CsGdS₂ (0001) surface in R-3m, #166, terminated by half a plane of Cs over S
functional: r2SCAN+rVV10
mean in-plane tensile surface stress: 0.2 N/m

skutterudite iridium triphosphide (310) surface, terminated by half a plane of Ir over P
functional: DFT-r2SCAN
mean in-plane tensile surface stress: -0.3 N/m